DFT results

HISS gives nitrogen vacancy (V_N) in the vicinity of the Al2O3/Al0.25Ga0.75N(0001) interface (0.9 Å deep in Al0.25Ga0.75N from interface 2, the N-polar (000-1) face of Al0.25Ga0.75N in contact with Al2O3, coordinated by 1 Al and 3 Ga) (remark: one site in one model; shallow levels aren't counted; the defect moves or rebonds away from this site; includes a wider rearrangement of the stack) a preferred charge state in the p-type limit (Fermi level at the Al0.25Ga0.75N VBM) of 3 e and a stable charge state for the Fermi level at the Al0.25Ga0.75N conduction band minimum of -1 e.
HSE06 predicts that interstitial H near the interface of Si3N4 on the polar faces of Al0.25Ga0.75N (2.0 Å into the Al0.25Ga0.75N from interface 2, the N face, (000-1), of Al0.25Ga0.75N against Si3N4, bonded to 1 N at charge +1, bonded to 3 Al at charge -1) (remark: one site in one model; shallow levels aren't counted) has a preferred charge state in the p-type limit (Fermi level at the Al0.25Ga0.75N VBM) of 1 e and a stable charge state for the Fermi level at the Al0.25Ga0.75N conduction band minimum of -1 e.
HSE06 gives Al on Si's site near the interface of SiO2 on the polar faces of Al0.25Ga0.75N (2.4 Å into the amorphous SiO2 from interface 1, the metal face, (0001), of Al0.25Ga0.75N against SiO2, at a site bonded to 4 O) (remark: one site in one model; shallow levels aren't counted) a preferred charge state in the p-type limit (Fermi level at the Al0.25Ga0.75N VBM) of 1 e and a stable charge state for the Fermi level at the Al0.25Ga0.75N conduction band minimum of -1 e.